Simulation summary

## antiparallel bilayer of H-WTe2 on HfS2 in AbC CbC stacking, stacking sequence read from the bottom up, capital letters denote anions, lattice-matched by strain
HSE06-D3(BJ) on r2SCAN+rVV10 geometries results
remark: not checked against measurements; rough, as the gap is nearly or fully closed; sensitive to the layer spacing, which this method didn't relax
energy relative to AbC AcA stacking: 140.13 meV per unit cell